First-principles data

1. aqueous species WO₂(H₃SiO₄)₂(OH)(H₂O)⁻, octahedral, singlet, ligand bound by 2 O, protonated at O ×6; ligand, in any protonation state: silicate: B3LYP-D4/C-PCM with 12 explicit outer waters average W–O(ligand) bond length 2.002 Å, mean W–O(oxido) bond length 1.756 Å, mean W–OH bond distance 1.945 Å, mean W–O(water) bond distance 2.469 Å, number of hydrogen bonds donated to outer-sphere water molecules 4, number of hydrogen bonds donated to the solute by outer-shell water molecules 8